hafnon (HfSiO4), Y_Hf-V_O pair, lowest-energy configuration for each charge state by DD-r2SCAN (remark: the pair may not be bound; not checked against measurements) -> (-1/-2) CTL above the VBM 7.79 eV, pressure coefficient of the (-1/-2) charge transition level with respect to the valence band edge 14 meV/GPa, pressure coefficient of EC − ε(-1/-2) 10 meV/GPa
reaction Cu(Me-amd)* → Cu* + Me-amd* on Al-terminated θ-CuAl2(001) precovered with 6.2 C2H5 per nm², 1.46 nm² cell, Me-amd: N,N'-dimethylacetamidinate by harmonic transition-state theory on RPBE//rev-vdW-DF2 (remark: the layer has a lower arrangement that the search missed; the barrier may be far too high, as the path may not begin at the reactant's lowest pose; the saddle has no imaginary mode on a rigid slab; the surface itself rearranges; may be too fast, as any rise to the separated fragments isn't counted) -> decadic logarithm of the reactive sticking coefficient at 300 °C in the absence of blocking by the layer -16.1
WSi2 in I4/mmm, free-standing (001) nanofilm (thickness 3.12 nm), slab of 24 atomic layers cleaved to leave Si 1.29 Å above the underlying W plane on each face by RPBE on rescaled r2SCAN geometries (remark: this method missed its lab check on elements' work functions) -> workfunction ϕ 4.43 eV
Ir(cyclo[C(CH2)CHCHCHCH])(ads) on iridium (100) by optB88-vdW//rev-vdW-DF2 (remark: the same calculation in rev-vdW-DF2 missed its lab check; an adsorbate's ring lies on the surface, and has nearly left its metal) -> formation energy E_f with respect to solid iridium and gaseous CH4 and H2 4.40 eV